{"compound": "Ag2Al6AsP3S4", "space_group": "Pmc2_1, orthorhombic", "method": "DFT-r2SCAN", "average volume per atom [Å³ per atom]": 21}
{"compound": "In(SeO4)(OH)", "space_group": "P2_12_12_1, orthorhombic", "method": "HSE06+D3", "magnetic moment [μ_B/atom]": 0.0}
{"compound": "La4V3O12(PO4)", "space_group": "P1", "method": "DFT-HSE06", "calculated Eg (direct) [eV]": 5.15, "calculated band-gap energy (incl. SOC) [eV]": 5.06}
{"compound": "ThV2SiCP", "space_group": "P4/mmm, tetragonal", "method": "DFT-r2SCAN", "magnetic moment [μ_B/atom]": 0.0}